First-principles data

adsorbed CH3C(O)NCH on Ru(0001)
functional: r2SCAN+rVV10//rev-vdW-DF2
remark: the same calculation in rev-vdW-DF2 missed its lab check
ΔE_form (ref. CH4(g), NH3(g), H2O(g), H2(g)): 2.95 eV